First-principles data

| compound | method | remark | energy of the septet relative to the singlet [kJ/mol] |
|---|---|---|---|
| gaseous [CoI2]2 | PBE0-D3(BJ) | a ground state's spin is unsure | 4.0 |